Calculated properties

PBE0-D3(BJ)//ωB97X-D3(BJ) gives the polar dissociation of an isolated ZrFCl2 molecule to ZrCl2⁺ and F⁻ by electron impact (remark: not checked against measurements) a thermodynamic threshold energy at 0 K of 10.68 eV.

r²SCAN+rVV10 gives the reaction Ga(CH3)3(g) → Ga(CH3)2* + CH3* (dissociative adsorption; Ga(CH3)2 goes to the As atom and CH3 to the Ga atom) at two top atoms that surface each other across a trough (bare Ga and bare As) on clean GaAs (110) facet (1.35 nm² surface cell) (remark: not checked against measurements) an E(product) − E(separated reactants) of -1.14 eV.

r²SCAN+rVV10//rev-vdW-DF2 gives the surface reaction RhCl(CO)2_ads → Rh(CO)2_ads + Cl_ads on single-crystal Rh(111) (remark: this method puts whole depositions too far uphill; the slab's lower magnetic state isn't used) a ΔE of reaction with adsorbates at infinite separation of -0.31 eV.

B2GP-PLYP-D3(BJ)//ωB97X-D3(BJ) predicts that the SF5 + Cl⁻ channel of DEA to gaseous SF5Cl (remark: not checked against measurements) has a thermodynamic threshold energy at 0 K of -1.17 eV.